DFT results

formula, space group, functional, electron-phonon resistivity at 300 K [μΩ·cm]
ZrTiC, C2/m, DFT (PBEsol), 29.4